{"compound": "monoclinic Ti3RuGa2Ge3", "space_group": "No. 4", "method": "r2SCAN meta-GGA", "energy of formation [eV per atom]": -0.5}
{"compound": "orthorhombic Al2RuO6", "space_group": "No. 60", "method": "r2SCAN meta-GGA", "energy of formation [eV per atom]": -2.2}
{"compound": "NiZrF7", "space_group": "P21", "method": "r2SCAN+U+rVV10", "energy of formation [eV per atom]": -3.0}
{"compound": "monoclinic Ti3Mn5Al", "space_group": "No. 12", "method": "r2SCAN meta-GGA", "energy of formation [eV per atom]": -0.2}
{"compound": "trigonal Na2Mn3SiO6", "space_group": "No. 157", "method": "r2SCAN+U", "energy of formation [eV per atom]": -2.3}
{"compound": "ZrN", "space_group": "P63/mmc", "method": "DFT (PBEsol)", "energy of formation [eV per atom]": -1.6, "experimental value": "ZrN (Fm-3m): formation enthalpy -87 kcal/mol (298 K)"}
{"compound": "Sr3Ti2TcO9", "space_group": "P-3m1", "method": "r2SCAN+U", "energy of formation [eV per atom]": -3.1}
{"compound": "monoclinic BiNbO4", "space_group": "No. 14", "method": "r2SCAN+rVV10", "energy of formation [eV per atom]": -2.3}
{"compound": "ilmenite NaSbO3", "space_group": "No. 148", "method": "LAK", "energy of formation [eV per atom]": -1.8}
{"compound": "hexagonal ScMoN2", "space_group": "No. 194", "method": "r2SCAN meta-GGA", "energy of formation [eV per atom]": -1.3}
{"compound": "tetragonal Sc3MgSi", "space_group": "No. 139", "method": "r2SCAN meta-GGA", "energy of formation [eV per atom]": -0.4}
{"compound": "trigonal Ca3Sb", "space_group": "No. 164", "method": "r2SCAN meta-GGA", "energy of formation [eV per atom]": -0.6}
{"compound": "tetragonal Co5Al2Te3", "space_group": "No. 123", "method": "r2SCAN+rVV10", "energy of formation [eV per atom]": -0.1}
{"compound": "GaHfSbO6", "space_group": "P21/c", "system": "no spin", "method": "r2SCAN+rVV10", "energy of formation [eV per atom]": -2.5}
{"compound": "monoclinic Pt2ScInTe5", "space_group": "No. 12", "method": "r2SCAN+rVV10", "energy of formation [eV per atom]": -0.7}
{"compound": "SrZn2O(TeO3)2", "space_group": "C2", "method": "r2SCAN meta-GGA", "energy of formation [eV per atom]": -1.6}